Simulation summary

Q: What does rev-vdW-DF2 give for CCHC(C)CHC adsorbed on Ru(10-11)?
A: The d_min(C–Ru), adsorbate C to surface Ru is 2.00 Å, the longest C-C bond length in the adsorbate is 1.50 Å and the d(C–H) in the adsorbate is 1.10 Å.